Computed values

1. B33 HfNi (Cmcm), (111) facet, treated as non-magnetic: DFT-r2SCAN work function φ 4.1 eV
2. W3Tc (Fm-3m), (211) surface: DFT-r2SCAN work function φ 4.3 eV
3. B2 Ru2 Th1 (Fddd), (111) facet: DFT-r2SCAN work function φ 3.1 eV
4. Mg1 Pd2 Si2 (I4/mmm), (112) facet: DFT-r2SCAN work function φ 4.6 eV